Computed values

1. Al-site Ag at the [1-10] symmetric tilt Σ3 (112) grain boundary in CsCl-type NiAl, one impurity atom per 0.80 nm²: DFT-r2SCAN (remark: not checked against measurements) free-surface minus interface segregation energy per solute atom (Rice-Wang, negative = embrittling), with the most stable site on either fracture surface -0.51 eV, solute-induced change in work of separation, with the solute at its most stable site on either fracture surface -0.10 J/m2, E(solute at its most stable site on either fracture surface) − E(solute substituted in bulk NiAl) -0.91 eV
2. tungsten at the coincidence-lattice interface of molybdenum (110) with the (0001) face of β-phase Si3N4, Γ = 1/1.05 atoms/nm², 15:2 interface supercell, twisted by 19.5°, Si3N4 lattice strained 3.6% and 1.5%: RPBE (remark: the same calculation in r2SCAN missed its lab check; an idealized interface, with no sites tried inside the Si3N4; includes a transfer of charge that parted faces wouldn't have) Δ(2γ_int) per solute atom in the Rice-Wang model, solute on the Si3N4 fracture surface (negative = embrittling) 2.05 eV
3. Cl substituting for Ru at the RuAl(110)/Ti-terminated TiN(111) coincidence interface, Γ = 1/1.64 atoms/nm², 13:21 interface supercell, twisted by 11.3°, TiN lattice strained 1.7% and -1.2%: DFT-PBEsol (remark: the same calculation in r2SCAN missed its lab check; an idealized interface, with no sites tried inside the TiN; the conductor would break within itself first) Δ(2γ_int) per solute atom in the Rice-Wang model, solute on the RuAl fracture surface (negative = embrittling) -2.95 eV
4. C solute atom at a CSL interface of Cu(111) and Ru(0001), 1 solute per 0.72 nm², 13:12 surface unit cell match, twist angle 16.1°, Ru strain -2.7% and -2.7%: DFT-PBEsol (remark: the same calculation in r2SCAN missed its lab check; an idealized interface, with no sites tried inside the Ru; the conductor would break within itself first) change in Griffith work of interfacial separation per solute atom (Rice-Wang, negative if embrittling), solute on the ruthenium fracture surface -0.25 eV